DFT results

compound, space group, case, method, remark, result
Lu2CH2, I-4m2, -, PBEsol, -, theoretical VBM–CBM gap 0.48 eV
Eu6CdIn, P-6m2, -, PBEsol, -, a 7.117 angstrom; lattice parameter c 5.673 angstrom; density ρ 7.599 g/cc; average nearest-neighbor distance ⟨dNN⟩ 3.430 angstrom
Hg3STe2, P3m1, -0.75% uniaxial strain parallel to [0001], PET-OMAD-S (machine-learned potential), -, volume 31.3 Å^3/atom
Fe3Ni3O8, Imm2, -0.8% uniaxial strain parallel to [001], LDA, doubtful, "near-Fermi-level density of states (DOS, window half-width ≈ 0.4 eV) 0.675 states/eV per atom; spin polarisation of the electronic states near the Fermi level -67.59 %; maximum local spin moment 3.254 Bohr magnetons"
MnFePt2, Pmmm, -0.8% uniaxial strain along [010], PBE, -, net spin moment 0.00 Bohr magnetons per atom
KCuTiN2, P-4m2, "biaxial ε∥ = +0.5%, (001) plane", LDA, doubtful, electron effective mass 0.48 m_0
TiZrTe4, P2/m, +1.2% uniaxial strain along [010], rev-vdW-DF2, -, theoretical VBM–CBM gap 0.00 eV
B33 HfPt, Cmcm, -, PBEsol, -, "near-Fermi-level density of states (DOS, window half-width ≈ 0.2 eV) 0.453 states/eV per atom; Fermi-surface average of vF 4.298 10⁵ m/s; free-carrier plasma energy averaged over all directions 4.002 eV; (ρλ)_avg over directions 17.01 10⁻¹⁶ Ω m²"